formula, space group, method, magnetic moment [μ_B/atom]
Zr32GeTe31, Cm, r2SCAN meta-GGA, 0.00
orthorhombic Ba2MgAs2, "Ibam, #72", r2SCAN meta-GGA, 0.00
hexagonal V4SiC3, "P63/mmc, #194", r2SCAN meta-GGA, 0.00
triclinic Ba8Sr7WO4(O2)14, "P1, #1", r2SCAN meta-GGA, 0.00